Computed values

r2SCAN+rVV10 gives monoclinic PtAlSe₄ in P2/m a bare conduction-electron plasma energy E_p of 3.34 eV, a smallest principal Drude plasma energy ħω_p of 0.98 eV, a lowest-energy plasmon of 20.06 eV, an interband threshold energy E_ib of 0.30 eV, a solar absorptivity of the opaque material of 58 % and a fraction of daylight transmitted by a 10-nm-thick film of 40 %.